Computed values

r2SCANh+SOC run on Cd3Pb2STe4 (R3m) finished: theoretical Eg^dir = 0.891 eV